First-principles data

compound  case  functional  remark  result
amorphous indium-zinc oxide (2:1 In:Zn)  In atom (bonded to 6 O; 3.68 Å from the defect) at an O vacancy with one H 3.8 Å away (charge -1; as H on metal; the missing O was bonded to 3 In and 1 Zn; the metals nearest to the vacant site are Zn at 1.8 Å, In at 1.8 Å, In at 2.2 Å, Zn at 2.9 Å and In at 3.2 Å)  r²SCAN  such values missed their lab check, which had only other elements; a learned potential made the glass; it may ionize in a larger cell; metals trap two of the electrons, and in HSE06 such forms are almost never as stable as charge +1  quadrupole coupling constant C_Q of ¹¹⁵In 214 MHz; quadrupole asymmetry parameter η 0.07
amorphous indium-zinc oxide (5:1 In:Zn)  In atom (bonded to 5 O; 2.34 Å from the defect) at an O vacancy (charge 0; the missing O was bonded to 3 In; nearest metals In at 2.3 Å, In at 2.3 Å, In at 2.4 Å, In at 2.8 Å and In at 3.2 Å)  LAK on r²SCAN geometries  such values missed their lab check, which had only other elements; a learned potential made the glass  quadrupole coupling constant C_Q of ¹¹⁵In 180 MHz
low-density a-InGaZnO4 (ρ = 4.75 g/cm³)  In atom (with a share of the trapped electrons; neighbours O at 2.13, 2.14, 2.14, 2.19 and 2.38 Å; nearest metal Zn at 2.88 Å; 2.39 Å from the defect) at an O vacancy holding one H (charge -1; as H on metal; the missing O was bonded to 2 In, 1 Ga and 1 Zn; nearest metals In at 1.7 Å, Ga at 2.0 Å, In at 2.4 Å, Zn at 2.7 Å and Zn at 3.4 Å)  r²SCAN  such values missed their lab check, which had only other elements; a learned potential made the glass; it may ionize in a larger cell; metals trap two of the electrons, and in HSE06 such forms are almost never as stable as charge +1  quadrupole coupling constant C_Q of ¹¹⁵In 171 MHz; quadrupole asymmetry parameter η 0.07
In-Ga-Zn oxide (amorphous, 3:2:1 metal atomic ratio)  In atom (bonded to 6 O; 2.93 Å from the defect) at interstitial H (charge -1; as a hydroxyl; nearest metals Ga at 2.4 Å, Ga at 2.5 Å, In at 2.6 Å, In at 2.9 Å and Ga at 3.3 Å)  r²SCAN  such values missed their lab check, which had only other elements; a learned potential made the glass; metals trap two of the electrons, and in HSE06 such forms are almost never as stable as charge +1  quadrupole coupling constant C_Q of ¹¹⁵In 133 MHz; quadrupole asymmetry parameter η 0.73
In-Ga-Zn oxide (amorphous, 10:1:1 metal atomic ratio)  In atom (bonded to 6 O; 3.31 Å from the defect) at an O vacancy with one H 3.1 Å away (charge -1; as H on metal; the missing O was bonded to 4 In; the metals nearest to the vacant site are In at 1.7 Å, In at 1.9 Å, In at 2.2 Å, In at 3.1 Å and In at 3.7 Å)  HSE06 on r²SCAN geometries  such values missed their lab check, which had only other elements; a learned potential made the glass; it may ionize in a larger cell; metals trap two of the electrons, and in HSE06 such forms are almost never as stable as charge +1  quadrupole coupling constant C_Q of ¹¹⁵In 163 MHz
In-Ga-Zn oxide (amorphous, 3:1:1 metal atomic ratio)  In atom (bonded to 5 O; 3.84 Å from the defect) at an O vacancy holding one H (charge +1; as H on metal; the missing O was bonded to 2 In and 1 Ga; nearest metals Ga at 1.8 Å, In at 2.1 Å, In at 2.6 Å, In at 3.2 Å and In at 3.7 Å)  LAK on r²SCAN geometries  such values missed their lab check, which had only other elements; a learned potential made the glass  quadrupole coupling constant C_Q of ¹¹⁵In 252 MHz
amorphous indium-gallium oxide (3:1 In:Ga)  In atom (bonded to 7 O; to 6 O without the defect; 3.78 Å from the defect) at interstitial H (charge -1; as a hydroxyl; nearest metals Ga at 2.4 Å, In at 2.4 Å, In at 2.5 Å, In at 2.7 Å and In at 3.5 Å)  HSE06 on r²SCAN geometries  such values missed their lab check, which had only other elements; a learned potential made the glass; metals trap two of the electrons, and in HSE06 such forms are almost never as stable as charge +1; includes a lasting rearrangement of the glass  quadrupole coupling constant C_Q of ¹¹⁵In 202 MHz
In2O3 (amorphous)  In atom (bonded to 5 O; 3.74 Å from the defect) at interstitial H (charge -1; as a hydroxyl; nearest metals In at 2.5 Å, In at 2.6 Å, In at 2.8 Å, In at 2.9 Å and In at 3.0 Å)  LAK on r²SCAN geometries  such values missed their lab check, which had only other elements; a learned potential made the glass; it may ionize in a larger cell; metals trap two of the electrons, and in HSE06 such forms are almost never as stable as charge +1; includes a lasting rearrangement of the glass  quadrupole coupling constant C_Q of ¹¹⁵In 161 MHz
amorphous indium-gallium oxide (1:2 In:Ga)  In atom (bonded to 5 O at 2.07 to 2.21 Å), no defects, quench #8  HSE06 on r²SCAN geometries  such values missed their lab check, which had only other elements; a learned potential made the glass; the sign means little, as η is near 1  quadrupole coupling constant C_Q of ¹¹⁵In -197 MHz
amorphous In-Ga oxide (In:Ga = 2:1)  In atom (bonded to 5 O at 2.05 to 2.34 Å), defect-free, quenched sample 3  r²SCAN  such values missed their lab check, which had only other elements; a learned potential made the glass  quadrupole coupling constant C_Q of ¹¹⁵In -260 MHz; quadrupole asymmetry parameter η 0.79
amorphous In-Ga-Zn oxide (In:Ga:Zn = 4:1:1)  In atom (bonded to 5 O at 2.07 to 2.44 Å), defect-free, quenched sample 6  HSE06 on r²SCAN geometries  such values missed their lab check, which had only other elements; a learned potential made the glass  quadrupole coupling constant C_Q of ¹¹⁵In 189 MHz
amorphous In-Ga-Zn oxide (In:Ga:Zn = 2:3:1)  In atom (bonded to 5 O; 3.87 Å from the defect) at interstitial H (charge -1; as H on metal; nearest metals Zn at 1.6 Å, Ga at 1.7 Å, Ga at 3.2 Å, Ga at 3.5 Å and Zn at 3.6 Å)  r²SCAN  such values missed their lab check, which had only other elements; a learned potential made the glass; usually not the lowest form at this charge  quadrupole coupling constant C_Q of ¹¹⁵In 134 MHz; quadrupole asymmetry parameter η 0.58
amorphous In-Ga oxide (In:Ga = 1:1)  In atom (bonded to 5 O; 3.73 Å from the defect) at an O vacancy (charge 0; the missing O was bonded to 1 In and 2 Ga; nearest metals In at 1.3 Å, Ga at 1.6 Å, In at 3.5 Å, Ga at 3.5 Å and Ga at 3.5 Å)  HSE06 on r²SCAN geometries  such values missed their lab check, which had only other elements; a learned potential made the glass; includes a lasting rearrangement of the glass; the sign means little, as η is near 1  quadrupole coupling constant C_Q of ¹¹⁵In 100 MHz
amorphous indium-zinc oxide (1:1 In:Zn)  In atom (bonded to 5 O; 3.67 Å from the defect) at an O vacancy with one H 3.6 Å away (charge -1; as H on metal; the missing O was bonded to 1 In and 3 Zn; the metals nearest to the vacant site are In at 2.0 Å, Zn at 2.1 Å, In at 2.4 Å, In at 2.6 Å and Zn at 3.1 Å)  r²SCAN  such values missed their lab check, which had only other elements; a learned potential made the glass; it may ionize in a larger cell; metals trap two of the electrons, and in HSE06 such forms are almost never as stable as charge +1  quadrupole coupling constant C_Q of ¹¹⁵In -172 MHz; quadrupole asymmetry parameter η 0.34